{"compound": "wurtzite GaN with 33.3% In on the cation sublattice", "system": "(0001) film at +2% biaxial strain, one quasi-random Ga32In16N48 cell", "method": "r2SCAN+rVV10", "average Born effective charge of Ga perpendicular to the c axis [e]": 2.73, "mean Born effective charge of gallium parallel to the c axis [e]": 2.81, "average Born effective charge of In perpendicular to the c axis [e]": 2.80, "mean Born effective charge of indium parallel to the c axis [e]": 3.00, "average Born effective charge of N perpendicular to the c axis [e]": -2.75, "mean Born effective charge of nitrogen parallel to the c axis [e]": -2.87}
{"compound": "ZrO2(-111) (monoclinic, hydroxylated, bridging OH at 4.5 nm⁻²)", "system": "surface Zr atom (bonded to 6 O, and to N of the adsorbate; 1.5 Å below the adsorbate-free surface's top heavy atom) beside intact adsorbed pyridine, coverage 0.75 per nm²", "method": "HSE06 ΔSCF on r2SCAN+rVV10 geometries", "remark": "its lab check passed, but had no case like this; less sure for a transition metal in a compound", "ΔBE(Zr 3d5/2) vs. the substrate peak [eV]": -0.22}
{"compound": "CaAg2Ge2", "space_group": "I4/mmm", "method": "RPBE", "remark": "not checked against measurements", "combined area of the spin-up and spin-down Fermi surfaces [Å⁻²]": 19.2, "vF (Fermi-surface average) [×10⁵ m/s]": 8.84, "g(EF), electronic density of states per atom at the Fermi level [states/(eV atom)]": 0.300}
{"compound": "wurtzite GaN", "space_group": "P63mc", "system": "B dopant on a Ga site (BGa), charge +1, spin 1/2, about C3v symmetry, nucleus: N with 4 Ga at 1.94 to 1.95 Å, 2.98 Å from the atom with the most spin, mean of 3 alike", "method": "r2SCAN on HSE06 geometries", "remark": "in a test radical the isotropic part was over 25% off the all-electron value", "isotropic hyperfine parameter A_iso of ¹⁴N [MHz]": 4.93, "dipolar hyperfine coupling T of ¹⁴N (A∥ = A_iso + 2T) [MHz]": 2.79}
{"compound": "hydroxylated wurtzite ZnO(10-10), with 3.0 terminal OH, 3.0 bridging OH and 3.0 H2O per nm²", "system": "band of the O-H stretch of OH bonded to Zn (4 modes per cell), 1.3 nm² cell", "method": "DFT (PBEsol)", "remark": "not checked against measurements; rough, from few k-points", "absolute IR intensity A per cell (E ∥ surface, both directions summed) [km/mol]": 23}
{"compound": "cod adsorbed on Pt(111)", "system": "cod: 1,5-cyclooctadiene", "method": "rev-vdW-DF2", "remark": "this method missed its lab check", "binding energy to the surface (negative if bound) [eV]": -2.21, "formation energy with CH4(g) and H2(g) as reference states [eV]": 5.98}
{"compound": "CH-for-Se substitution in a free-standing octahedral (1T) PtSe2 monolayer", "method": "rev-vdW-DF2", "remark": "a lower bound, as the guest's own compounds aren't counted; not checked against measurements", "neutral formation energy, Pt-rich, with C from graphite and H from H2 gas [eV]": 2.50, "neutral formation energy, Se-rich, with C from graphite and H from H2 gas [eV]": 2.94}
{"compound": "Ge–H bond cleavage in the germanium cluster model GeH(GeH3)2-H by OH⁻ in aqueous solution", "system": "1 further explicit water, etchant at 1 mol/L, direct path with no adduct", "method": "ωB97M-V/SMD//B3LYP-D4", "remark": "this method missed its lab check; with so few waters the separated reactants lie too high, so the etchant seems too reactive", "Gibbs free energy of association of the separated reactants into the reactant complex at 25 °C [kJ/mol]": 25.4, "Gibbs free energy of the intermediate (bond cleaved, new group on the central atom) relative to the separated reactants at 25 °C [kJ/mol]": 93.1, "relative free energy of the second transition structure (H transfer) at 25 °C, with the sum of the isolated reactants set to zero [kJ/mol]": 99.8, "G(product complex) − G(separated reactants) at 25 °C [kJ/mol]": 21.5}